Crystal  Space group  Case  Functional  Result
Y6SnGe2S3  C2/m  -  DFT (r2SCAN)  calculated fundamental gap including spin–orbit effects 0.00 eV
In5Mg7  C2/m, no. 12  -  DFT (r2SCAN)  E_f -0.1 eV per atom
F6VW  R-3, no. 148  -  r2SCAN+U  VB effective density of states at 300 K 2.2e+21 cm⁻³; spacing between the uppermost valence band and the next one of like spin 0.00 eV
B2CrFe  Amm2, no. 38  -  DFT (r2SCAN)  magnetic polarization J 1.00 T; Fermi-level spin polarization -21 %
Au2PaRb2Te4  C2/m, no. 12  -  r2SCAN+rVV10  spacing between the uppermost valence band and the next one of like spin 0.98 eV
Cu2GdGe2Lu  P3m1, no. 156  -  DFT (r2SCAN)  average atomic basin volume of gadolinium from Bader analysis 17.7 Å^3; average atomic basin volume of lutetium from Bader analysis 14.5 Å^3; average atomic basin volume of copper from Bader analysis 16.3 Å^3; average atomic basin volume of germanium from Bader analysis 23.2 Å^3
NpS6Sb3  P2_1/m, no. 11  121Sb Mössbauer parameters  r2SCAN+rVV10  average isomer shift relative to InSb -5.81 mm/s
PdSmTl  P-62m, no. 189  -  DFT (r2SCAN)  R(450 nm) 47 %; R(550 nm) 52 %; R(633 nm) 54 %; R(650 nm) 53 %
AsLaSrTe  R3m, no. 160  -  r2SCAN+rVV10 shifted to the HSE06 gap  calculated excess of the optical onset over the energy gap 0.49 eV; direct optical absorption onset E_onset at 10 μm⁻¹ 2.05 eV; absorption coefficient at 589 nm from direct transitions 12 per μm; ideal solar cell efficiency η (thickness L = 0.5 μm, direct absorption) 17.7 %
C13H11CuN3O5S  P1, no. 1  -  r2SCAN+rVV10  average volume per atom 10 Å3/atom
Ag2OF2  C2/m  -  hybrid DFT (HSE06)  calculated band-gap energy 1.6 eV
GeNb2Te4  P21/c  -  hybrid DFT (HSE06)  calculated band-gap energy 0.2 eV